Simulation summary

Task: estimate the r2SCAN result for BaZnO$_2$ (barium zinc oxide) in P3$_1$21 (at T = 300 K).
Answer: 3rd-order/2nd-order force ratio in percent for thermal displacements with classical statistics 21, percent 4-phonon contribution to τ⁻¹ of heat-carrying phonons 10 and percentage contribution of tunneling to thermal conductivity 9

Task: estimate the r²SCAN+U result for CrMnLaSr$_3$O$_8$ in Amm2 (at T = 300 K).
Answer: 3rd-order/2nd-order force ratio in percent for thermal displacements with classical statistics 13, percent 4-phonon contribution to τ⁻¹ of heat-carrying phonons 9 and percentage contribution of tunneling to thermal conductivity 6

Task: estimate the r2SCAN result for Sr3Cu2O5 in Immm (at 600 K).
Answer: 3rd-order/2nd-order force ratio in percent for thermal displacements with classical statistics 23, percent 4-phonon contribution to τ⁻¹ of heat-carrying phonons 9 and percentage contribution of tunneling to thermal conductivity 14

Q: What does r2SCAN give for LaAsO3 in P21/c (at 600 K)?
A: The 3rd-order/2nd-order force ratio in percent for thermal displacements with classical statistics is 22, the percent 4-phonon contribution to τ⁻¹ of heat-carrying phonons is 14 and the percentage contribution of tunneling to thermal conductivity is 21.